Simulation summary

According to PBEsol on r2SCAN geometries, In on B's site in TaB2 (space group P6/mmm) (remark: not checked against measurements) has an In impurity formation energy, referenced to bulk In and bulk B of 8.12 eV.